formula; symmetry; system; theory; remark; result; lab value
CoOsF6(11-20); R-3, No. 148; 5.2 Å film; HISS; -; largest spin moment on one atom 2.620 μB; -
ScPd12Sn3; P4/mmm, No. 123; -; r²SCAN; -; "lattice constant a 4.006 Å; lattice constant c 15.97 Å"; -
Ti5Ge2Bi; Fmmm, No. 69; point defect Zn_Ge, 1 in 8; DFT-LDA; doubtful: it includes the strain energy of another functional's geometry; substitution energy 1.69 eV; -
Mg3ZnO4(010); Cm, No. 8; 6.6 Å film; r²SCAN; -; ionization energy 5.72 eV; -
MgYSc4; P4/mmm, No. 123; -; HSE; -; density of states within about 0.4 eV of the Fermi level 1.167 states/eV per atom; -
Mg4Sc5Ni; P4/mmm; (110) surface, 9.0 Å film; r²SCAN; -; surface energy 1.15 J/m²; -
LaSbP2(010); Cm, No. 8; 11.9 Å film; PBEsol+D3(BJ); doubtful: it includes the strain energy of another functional's geometry; surface energy 1.29 J/m²; -
MgZnO2; P3m1, No. 156; point defect Sn_Zn, 1 in 9; HSE; -; "computed widest gap near the Fermi level 2.064 eV; computed gap between filled and empty levels 2.064 eV"; Mg0.5Zn0.5O (alloy): band gap = 4.5 eV (film)
In9GaSnPb; Pmm2; -; r²SCAN; doubtful: it includes the strain energy of another functional's geometry; formation energy 0.04 eV per atom; -
Ag3PS4 (silver tetrathiophosphate); Pmn2_1, No. 31; point defect Au_P, 1 in 4; r2SCAN+SOC; -; substitution energy 3.34 eV; -
VMn2Ga(110); Fm-3m, No. 225; 6.1 Å film; r²SCAN; doubtful; surface energy 1.71 J/m²; -
FePt2; I4_1/amd, No. 141; -; MEAM (force field); -; volume 14.0 Å³ per atom; -
Pt2Ni8Ga(110); C2/m, No. 12; 6.9 Å film; GGA-PBEsol; -; work function 4.95 eV; -
Au5Ag(010); Cmmm, No. 65; 12.4 Å film; EAM (force field); -; surface energy 1.16 J/m²; -
Mo2Se3Te; P2/m, No. 10; sheet, 1 layer; EV93; doubtful; electron affinity 3.54 eV; -
Y2SbTe(11-20); R-3m, No. 166; 6.5 Å film; r²SCAN; -; surface energy 0.98 J/m²; -